DFT results

1. molybdenum (space group Im-3m), ordered alloy with Bi substituting for 1 of 16 Mo atoms, uncharged Mo15Bi ordered cell, symmetry Pm-3m: RPBE average cell edge a reduced to the host unit cell 3.207 Å
2. alpha-quartz germanium dioxide, substitutional boron on the germanium site (BGe), charge -1, C2 symmetry, local vibrational mode: the highest of 4, in a phonon gap: r2SCAN (remark: its lab check passed, but had no case like this) ¹¹B→¹⁰B isotope shift of the harmonic frequency for the defect's B atom 16.7 1/cm
3. gallium nitride, beryllium–magnesium complex (BeGa–MgGa), charge -1, spin 1/2, about C1 symmetry, nucleus: Ga with 4 N at 1.94 to 1.96 Å, 1.96 Å from the atom with the most spin: DD-PBE0 on HSE06 geometries (remark: the isotropic part lacks core polarization) Fermi contact term for ⁶⁹Ga -95.9 MHz, anisotropic part (A∥ − a_iso)/2 of the ⁶⁹Ga hyperfine interaction -1.23 MHz
4. ferroelectric orthorhombic (Pca2_1) Hf0.5Zr0.5O2(001) sandwiched between RuAl(110) electrodes under short-circuit conditions, 8 cation planes thick, ordered alloy, CsCl-type RuAl strained to fit the film, abrupt single-domain model, polarization counted from cubic fluorite, with 1/2 O removed for each outermost cation at its top interface, at the top electrode: PBEsol on r2SCAN+rVV10 geometries (remark: the same calculation in r2SCAN+rVV10 missed its lab check; includes any change in the interface's bonding) change in electron Schottky barrier height on polarization reversal (P away from minus toward the electrode) -0.21 eV
5. monoclinic HfO2 (space group P21/c), Ba on Hf's site next to Nb on Hf's site, charge -1: r2SCAN (remark: such values missed their lab check) initial-state O 1s ΔBE referenced to the defect-free host (1 atom, distance to defect center 3.3 Å, algebraic minimum over 2 nonequivalent sites at that distance) -0.67 eV, O 1s BE shift vs. defect-free bulk in the initial-state approximation (single atom 3.3 Å from the defect centre, higher-valued of 2 environments at this distance) -0.58 eV, O 1s E_B(defective) − E_B(pristine) in the initial-state picture for an atom 3.4 Å from the defect centre 0.07 eV, O 1s E_B(defective) − E_B(pristine) in the initial-state picture for an atom 3.7 Å from the defect centre 0.21 eV, initial-state O 1s ΔBE referenced to the defect-free host (1 atom, distance to defect center 3.8 Å, algebraic minimum over 2 nonequivalent sites at that distance) -0.62 eV, O 1s BE shift vs. defect-free bulk in the initial-state approximation (single atom 3.8 Å from the defect centre, higher-valued of 2 environments at this distance) -0.01 eV
6. amorphous GeS2, one NH3 molecule, at one cell's bottleneck, in a ring of 9 Ge and 9 S atoms, centred 2.21 Å from the nearest atom of the undisturbed glass, closest contact N to Ge 2.17 Å: r2SCAN+rVV10 (remark: not checked against measurements; a learned potential made the glass; a lower path may be missing; the top is approximate, as no saddle converged) permeation activation energy E_P (maximum along the most favorable pathway through the glass, measured from the free gas) -0.18 eV, overall diffusion barrier along the optimal minimum-energy path (MEP) through the glass, referenced to the lowest-energy site 1.08 eV, zero-point energy (ZPE) correction to the energy barrier for permeation 0.12 eV
7. amorphous oxide with a metal composition of In:Ga:Zn = 1:4:1, O atom (bonded to 3 Ga and 1 Zn; 3.15 Å from the defect) at an O vacancy (charge 0; the missing O was bonded to 1 In and 3 Ga; nearest metals Ga at 1.5 Å, Ga at 2.0 Å, Ga at 2.4 Å, In at 2.5 Å and Ga at 3.2 Å): HSE06 on r2SCAN geometries (remark: such values missed their lab check; a learned potential made the glass) C_Q (e²qQ/h) of ¹⁷O 2.56 MHz
8. N on O's site in amorphous Ga-Zn oxide (Ga:Zn = 1:1), mean over 3 sites with 2 Ga + 2 Zn around the defect's anion, Fermi level at the conduction band minimum, against ½N2 and ½O2: HSE06 (remark: a learned potential made the glass; not checked against measurements, and a related check on crystals missed; a single hole may be bound too weakly) E_form, charge state 0 4.74 eV
9. wurtzite Al0.86Sc0.14N(0001) capacitor with short-circuited Ir(111) electrodes, single-domain film of 8 cation layers, minority cations ordered in zigzag chains, sharp interfaces, fcc Ir electrodes strained to the film lattice: PBEsol on r2SCAN+rVV10 geometries (remark: not checked against measurements) out-of-plane electric field E_film (negative if opposed to the polarization P) 1.7 MV/cm
10. formation of neutral [Pt(NO3)(OH)(H2O)2] and H⁺ from the [Pt(NO3)(H2O)3]⁺ cation in water, ligand, in any protonation state: nitrate: r2SCAN-D4/SMD//B3LYP-D4 with 12 explicit outer waters (remark: the same calculation in ωB97M-V/SMD missed its lab check; the method's mean absolute error on like measurements is 2.6 log units) pKa (25 °C) -0.9
11. NH2/H-terminated AlN(10-10) (one NH2 on each surface Al, one H on each surface N), band of the antisymmetric Al-N stretch of NH bonded to three Al (2 modes per cell) at the reacting site after the step N-H* + N-Hf(NH2)3* → (N)2Hf(NH2)2* + NH3 (earlier: HfCl4 binds at N-H and loses Cl as HCl, then NH3 replaces the grafted group's Cl with NH2, releasing HCl (three times)), cell area 0.9 nm²: PBEsol (remark: the product may have lower forms) average length of the stretching bonds 1.888 Å
12. Mo atom inserted into amorphous CaMgSi2O6, Fermi level at the middle of the band gap: r2SCAN (remark: not checked against measurements; a learned potential made the glass; a higher charge may be more stable) energetically favoured charge state 3 e
13. purple plague (space group Fm-3m), substitutional cobalt on the gold site (CoAu): r2SCAN (remark: not checked against measurements) solution energy of Co relative to bulk Co and bulk Au 0.64 eV
14. S3SeZn4 (space group P-43m), interstitial phosphorus (P_i), ordered compound, μ_i set to the pure elements: rev-vdW-DF2 with HSE06 band edges (remark: a lower state may be missing; not checked against measurements) formation energy (E_F = E_g/2) 3.35 eV, defect charge state q (E_F at midgap) 0.00 e
15. amorphous GaZnO_x (Ga/Zn = 1/2), O atom (bonded to 1 Ga and 3 Zn; 2.98 Å from the defect) at an O vacancy holding one H (charge +1; as H on metal; the missing O was bonded to 4 Zn; nearest metals Zn at 1.7 Å, Zn at 1.9 Å, Zn at 2.1 Å, Zn at 2.4 Å and Zn at 3.4 Å): LAK on r2SCAN geometries (remark: such values missed their lab check; a learned potential made the glass) C_Q (e²qQ/h) of ¹⁷O -2.36 MHz
16. amorphous oxide with a metal composition of In:Ga:Zn = 2:1:3, O atom (bonded to 1 In, 1 Ga and 1 Zn; 3.84 Å from the defect) at an O vacancy holding two H (charge +2; as one H on metal and a hydroxyl; the missing O was bonded to 2 In and 2 Zn; nearest metals In at 2.1 Å, In at 2.2 Å, Zn at 2.6 Å, Zn at 3.1 Å and Zn at 3.2 Å): r2SCAN (remark: such values missed their lab check; a learned potential made the glass) C_Q (e²qQ/h) of ¹⁷O 4.97 MHz, EFG asymmetry parameter η 0.50